DFT results

[DFT (r2SCAN)] K3AlO3 (potassium aluminum oxide) [C2/m]: energy above hull = 0.0 meV/atom, cohesive energy = 4.27 eV/atom, density = 2.66 g/cm³
[r2SCAN with spin–orbit coupling] AlPSe4 [P-42c]: undoped conductivity over relaxation time (900 K) = 5.3e-05 ×10¹⁸ per Ω m s
[DFT (r2SCAN)] SrInAsO [P6_3mc]: strongest infrared line = 272 cm-1, strongest infrared line's intensity = 713 km/mol, total infrared intensity = 1935 km/mol, highest polar longitudinal frequency = 558 cm-1
[r2SCAN+U] La2CuFeO6 (lanthanum copper iron oxide) [R-3], at 300 K: lattice thermal conductivity = 2.7 W/(m K), isotopically pure lattice thermal conductivity = 2.7 W/(m K), lattice thermal conductivity in 100 nm grains = 2.5 W/(m K), lattice thermal diffusivity = 0.94 mm²/s, isochoric heat capacity = 2.89 MJ/(m³ K), heat capacity weighted anharmonic linewidth percent of frequency = 3.7
[HSE06 with spin–orbit coupling] BaAu2SnS4 (barium gold tin sulfide) [C222_1], holes: Seebeck coefficient at 900 K (doping 1e+18 per cm³) = 552 μV/K, Seebeck coefficient at 900 K (doping 1e+19 per cm³) = 356 μV/K, Seebeck coefficient at 900 K (doping 1e+20 per cm³) = 172 μV/K, Seebeck coefficient at 900 K (doping 1e+21 per cm³) = 39 μV/K
[r2SCAN+rVV10] PdTi2S6 (palladium titanium sulfide) [P-1], at 300 K: median speed (heat carriers along the best direction) = 3.0 km/s, median lifetime (heat carriers along the best direction) = 7.8 ps
[r2SCAN+U] LaFeGe2O7 [P2_1/c]: net magnetic moment = 0.00 μB/atom
[DFT (r2SCAN)] Ta6S [P-1]: rms displacement along one axis at 0 K (Ta) = 0.028 Å, rms displacement along one axis at 0 K (S) = 0.044 Å
[DFT (r2SCAN)] Pr2Zr2O7 (praseodymium zirconium oxide) [Fd-3m]: nearest neighbours (Zr–O) = 2.10 Å, nearest neighbours (Pr–O) = 2.33 Å
[r2SCAN+U] MnRuO4 (manganese ruthenium oxide) [I4_1md], at 300 K: cubic forces at classical thermal displacements percent of harmonic = 14, four phonon percent of heat carrying phonons scattering = 3, tunnelling percent of conductivity = 2
[HSE06 with spin–orbit coupling] La2MgO4 [Cmce], electrons: Seebeck coefficient at 900 K (doping 1e+18 per cm³) = -620 μV/K, Seebeck coefficient at 900 K (doping 1e+19 per cm³) = -423 μV/K, Seebeck coefficient at 900 K (doping 1e+20 per cm³) = -229 μV/K, Seebeck coefficient at 900 K (doping 1e+21 per cm³) = -68 μV/K
[PBEsol with spin–orbit coupling] Hf [P6_3/mmc]: resistivity rise at 300 K = 0.34 % per K, resistivity at 77 K = 12 μΩ cm, resistivity of 8nm wire along best of three axes at 300 K = 67 μΩ cm, current weighted mean free path at 300 K = 1.8 nm, Drude lifetime at 300 K = 4.3 fs, electronic thermal conductivity by Wiedemann Franz at 300 K = 13 W/(m K)